DFT results

When cyclo[CH2CH2CH2CH2CH] adsorbed on Si-terminated TaSi2(10-12) is calculated with RPBE//rev-vdW-DF2 (remark: the same calculation in rev-vdW-DF2 missed its lab check), the formation energy relative to CH4(g) and H2(g) is 4.69 eV.

We ran scalar-relativistic MP2 on an isolated pair of neutral Sc and Zr atoms (lowest electronic state found, relative to the separate atoms) (remark: not checked against measurements) and found that its E_int at R = 0.9 Å is 193.1 eV, its E_int at R = 1 Å is 122.8 eV, its E_int at R = 1.1 Å is 78.37 eV, its E_int at R = 1.2 Å is 50.03 eV, its E_int at R = 1.3 Å is 31.53 eV and its E_int at R = 1.4 Å is 19.35 eV.

We ran r²SCAN-D4//ωB97X-D3(BJ) on an intermediate in the gas-phase ligand-exchange reaction TaBr5 + Al(CH3)3 → Ta(CH3)Br4 + Al(CH3)2Br (singlet, both breaking and forming bonds present) (remark: not checked against measurements) and found that its H − H(separated reactants) at 298 K is -66.6 kJ mol⁻¹.

When monoclinic (P21/c) ZrO2 with Er on 6.25% of the cation sites and compensating vacancies on 1.56% of the O sites (clamped to the polar phase's (111) plane at +2% biaxial strain, in its own lowest orientation, one quasi-random Zr30Er2O63 cell) is calculated with r2SCAN (remark: not checked against measurements), the mean strain-clamped static permittivity, electronic plus ionic is 21.1, the out-of-plane static dielectric constant (constant strain, long axis ~55° and twofold axis ~55° from the film normal, normal inside the obtuse angle) is 21.6, the one third of the trace of the optical dielectric tensor is 4.91, the smallest eigenvalue of the static εr tensor at zero strain change is 18.0, the intermediate principal static dielectric constant (strain-clamped) is 22.4 and the highest principal static k value at fixed strain is 22.8.

We ran r²SCAN+rVV10 on a 3-atom Cu nanocluster on OH- and H-functionalized Si(100)-(2×1) (one of each per dimer, all OH along one edge of the row) (most stable three-dimensional or standing geometry) (remark: an atom lies within the surface) and found that its d_min(Cu-Cu) in the cluster is 2.28 Å, its d_min(H_surf) is 1.66 Å, its net atomic charge summed over the cluster, Bader method is 0.16 e, its total Hirshfeld spin moment of the cluster is 0.0 μB and its cluster–support adhesion energy, E_adh (gas-phase cluster fixed in the adsorbed geometry as reference, positive for binding) is 3.98 eV.

We ran HSE06 on C on Si's site next to a vacancy of Si in 4H-SiC (P63mc) (4H polytype, charge -3, spin 1/2, on the hexagonal site of Si and the quasi-cubic site of Si, about Cs symmetry, nucleus: Si with 4 C at 1.86 to 1.92 Å, 1.88 Å from the atom with the most spin, mean of 2 alike) (remark: the isotropic part lacks core polarization) and found that its ²⁹Si A-tensor principal component of least magnitude is 37.8 MHz, its ²⁹Si hyperfine parameter A2 (principal values ordered by magnitude) is 38.0 MHz and its silicon-29 hyperfine interaction along the principal axis of strongest coupling is 41.5 MHz.

We ran r2SCAN on hexagonal Ru (P6_3/mmc, no. 194) ([0001] tensile deformation with full transverse and shear relaxation) (remark: past the first instability in r2SCAN) and found that its volume strain εV in tension at ε = 22.5% is 13.7 %.

When the Σ3 (112)[1-10] symmetric tilt grain boundary in fcc Cu is calculated with PBEsol + Landauer transport (remark: the same calculation in r2SCAN missed its lab check), the specific resistance is 0.104 fΩ m², the mean electron reflectance is 10.5 % and the conductance per area from the Landauer formula is 1.010 ×10¹⁵ S/m².

We ran ωB97M-V//PBE0-D3(BJ) on the gas-phase reaction GeBr4 + H2S → GeBr3(SH) + HBr (remark: not checked against measurements) and found that its reaction enthalpy ΔHr at T = 298 K is 23.4 kJ mol⁻¹, its ΔGr at 298 K and 1 bar is 18 kJ mol⁻¹, its ΔGr at 500 K and 1 bar is 14 kJ mol⁻¹ and its ΔGr at 700 K and 1 bar is 10 kJ mol⁻¹.

When hydroxylated bixbyite Y2O3(111) (3.1 bridging OH per nm²) with adsorbed TaCl5 (non-dissociative adsorption, θ = 0.52 nm⁻²) is calculated with ωB97M-V//r²SCAN+rVV10 (remark: not checked against measurements; at best metastable, as a reacted form is lower in r2SCAN+rVV10; a bond of the surface opens), the energy of adsorption, negative when adsorption is favorable is -4.34 eV.

We ran DD-RSH-CAM + a hydrogenic model with r²SCAN's band mass on S incorporated on the P sublattice (SP) in B3 AlP (remark: this method missed its lab check) and found that its E(+/0) - E_VBM is 2.44 eV and its E_CBM - E(+/0) is 0.05 eV.

When gaseous Si(OH)(OEt)2⁻ (singlet, anion of: diethoxo(hydroxo)silicon) is calculated with ωB97X-D3(BJ), the smallest silicon–oxygen internuclear separation (central atom to ligand) is 1.730 Å, the longest Si–O distance from the central atom to a ligand is 1.765 Å, the θ_min(O–Si–O) is 93 deg and the widest O–Si–O angle is 101 deg.

When the adsorbed product of the step O-H* + O-AlMeCl* → (O)2AlCl* + CH4 (earlier: AlMe2Cl monomer binds at O-H and loses Me as CH4) on a-SiO2 functionalized with OH at 4.1 groups/nm² (surface coverage 0.69 nm⁻²) is calculated with r²SCAN on r²SCAN+rVV10 geometries (remark: one small patch, and a learned potential made the glass; the surface is metastable, as it has a lower form; the product may have lower forms), the ΔE_vac relative to the adsorbate-free surface is 0.41 eV.

When Ag incorporated on the Ga sublattice (AgGa) in β-Ga2O3 (gallium site having 6 oxygen neighbours, mean distance 2.00 Å, excess of spin-up over spin-down worth 2 μB at charge 0 and 1 μB at charge -1) is calculated with HISS (remark: the host also self-traps holes; such values missed their lab check), the Eem for hole capture at q = -1 (vertical, if radiative) is 1.58 eV and the vertical optical ionization energy, hole to the valence band, initial charge state 0 is 3.80 eV.

We ran rev-vdW-DF2 on a parallel bilayer of H-MoTe2 in AbA AbA stacking (εxx = εyy = -2%, atomic planes listed from the bottom, A/B/C for anions and a/b/c for cations) (remark: not checked against measurements; sensitive to the choice of valence shells) and found that its energy difference ΔE with respect to the AbA BcB stacking order is 83.95 meV per unit cell and its distance from the top atomic plane of the lower layer to the bottom atomic plane of the upper layer is 4.170 Å.

We ran HSE06+rVV10 on r²SCAN+rVV10 geometries on one Au atom on free-standing pristine monolayer 1H-MoS2, at 2% biaxial tension (where it lands, in a periodic sheet of 81 atoms) and found that its highest occupied level relative to vacuum on the atom side is -5.22 eV and its ε_LUMO relative to E_vac on the atom's side is -4.68 eV.